DFT-r2SCAN gives HgGeF6 [R-3, no. 148] (remark: doubtful) a hole mass (harmonic mean over directions) of 3.277 m_e.